DFT results

According to r2SCAN+rVV10, the reaction Ru(tmm)(CO)3 → Ru(tmm)(CO)2* + CO* (Ru(tmm)(CO)3 = tricarbonyl(trimethylenemethane)ruthenium) at a full inhibitor layer of butanal (bound by butanal → C4H7O* + ½ H2; 3.8 per nm²), less one molecule per cell, on clean Ru(0001) surface (cell footprint 1.57 nm²) (remark: the inhibitors move aside, over an unknown barrier) has a reacting Ru-C distance at the transition state (shorter of two) of 2.03 Å, a reacting Ru-C distance at the transition state (longer of two) of 2.98 Å and a reacting Ru-Ru distance at the transition state of 2.87 Å.